Task: estimate the r2SCAN result for N₂Zn₃ (R-3m).
Answer: V/N 12.9 Å³ per atom

Q: What does PBEsol give for Li8LuScTi4Te13 (P3m1)?
A: The E_form is -0.92 eV per atom.

Task: estimate the r2SCAN result for Co3RhSi2 (Pmn21) (remark: the magnetic order is undecided).
Answer: maximum local magnetic moment 1.27 μB, μ0M 0.52 T, magnitude of the spin polarisation of the Fermi-level density of states 29 % and energy of the lowest non-ferromagnetic order relative to the ferromagnetic state 1 meV per magnetic atom

Task: estimate the r²SCAN+U result for Ni2InAlO5 (C2/m).
Answer: E_form -1.99 eV per atom

Q: What does r2SCAN give for Ge₃InN₃ (C2/m)?
A: The density ρ is 5.29 g cm⁻³, the energy relative to the most stable decomposition products is 141 meV/atom and the cohesive energy of the solid is 4.04 eV per atom.

Task: estimate the HSE06 result for Cr₃F₂O₆Os (P2₁2₁2).
Answer: theoretical minimum direct band gap 2.10 eV

Task: estimate the r²SCAN+U result for Cu₇O₆Zn (C2/m).
Answer: E_form -0.79 eV per atom

Q: What does r2SCAN give for Ba6AuScHf4O18 (Immm)?
A: The shear elastic modulus is 99 GPa and the elastic modulus is 247 GPa.

Q: What does r²SCAN+rVV10 give for MgSO3·5H2O (P-1)?
A: The E_form is -1.32 eV per atom.

Task: estimate the r2SCAN result for LuNbGe (Pnma) (remark: the magnetic order is undecided).
Answer: maximum local magnetic moment 0.14 μB, μ0M 0.11 T, magnitude of the spin polarisation of the Fermi-level density of states 19 % and energy of the lowest non-ferromagnetic order relative to the ferromagnetic state 3.4 meV per magnetic atom

Task: estimate the r²SCAN+rVV10 result for Mo₆Se₆Sr (P-1).
Answer: theoretical VBM–CBM gap 0.12 eV

Q: What does r2SCAN give for SiVZr₂ (P4/n)?
A: The density ρ is 5.98 g cm⁻³, the energy relative to the most stable decomposition products is 46 meV/atom, the cohesive energy of the solid is 5.75 eV per atom and the total density of states (TDOS) at EF is 0.58 per eV per atom.

Task: estimate the HSE06 result for Cs₂₃O₃₅Ti₁₂ (P1).
Answer: E_form -2.45 eV per atom

Task: estimate the r²SCAN+rVV10 result for Cu₄I₂O (C2).
Answer: net magnetization 0.00 Bohr magnetons per atom

Task: estimate the HSE06 result for MgO₂V (I4₁/amd).
Answer: theoretical VBM–CBM gap 2.86 eV

Task: estimate the r2SCAN result for BMnPt₂ (R3m).
Answer: shear elastic modulus 50 GPa and elastic modulus 138 GPa

Q: What does r2SCAN give for GeInO (P2₁/m)?
A: The density ρ is 5.64 g cm⁻³, the energy relative to the most stable decomposition products is 48 meV/atom and the cohesive energy of the solid is 4.02 eV per atom.

Task: estimate the r2SCAN result for Sb₂Ti (I4/mcm).
Answer: E_form -0.42 eV per atom

Q: What does HSE06 give for Ba11Ir3O18(O2)2 (C2221)?
A: The theoretical VBM–CBM gap is 2.13 eV.

Task: estimate the r²SCAN+DMFT at 600 K result for MoN₄ (P312) (double counting: following, bands: r2scan, kelvin: 600).
Answer: DMFT magnetic-ion character of the band-edge states (lesser of the two edge values, 0 if there is no gap or a broad band defines it) 0.00 %

Task: estimate the r2SCAN result for MnN₂ (Pa-3) (no spin).
Answer: V/N 8.1 Å³ per atom

Task: estimate the r²SCAN+rVV10 result for Cl₆Cs₂MnTl (Fm-3m).
Answer: density ρ 4.14 g cm⁻³, energy relative to the most stable decomposition products 11 meV/atom, cohesive energy of the solid 3.34 eV per atom and total density of states (TDOS) at EF 0.13 per eV per atom

Task: estimate the r²SCAN+rVV10 result for SbScSe₂ (Pm).
Answer: density ρ 5.04 g cm⁻³, energy relative to the most stable decomposition products 69 meV/atom, cohesive energy of the solid 4.33 eV per atom and total density of states (TDOS) at EF 0.04 per eV per atom

Task: estimate the r2SCAN result for AlMgN₄NbW (Pmma).
Answer: net magnetization 0.00 Bohr magnetons per atom